Simulation summary

With r²SCAN+rVV10, we obtain for a wurtzite Al0.67Sc0.33N(0001) film sandwiched between two Mo(110) electrodes under short-circuit boundary conditions (8 cation planes thick, ordered alloy with zigzag chains of the rarer cation, bcc Mo strained to fit the film, single domain, with Y in place of all the outermost cations at its top interface, polarized away from the top interface, at the interface that the polarization points away from) (remark: not checked against measurements; the film reconstructed here) an areal number density of film N to electrode Mo contacts of 25.3 per nm², a smallest interatomic separation between film-side N and electrode-side Mo of 1.97 Å, an average contact length d_avg from nitrogen in the film to molybdenum in the electrode of 2.17 Å, an areal number density of film Y to electrode Mo contacts of 42.2 per nm², a smallest interatomic separation between film-side Y and electrode-side Mo of 2.98 Å and an average contact length d_avg from yttrium in the film to molybdenum in the electrode of 3.52 Å.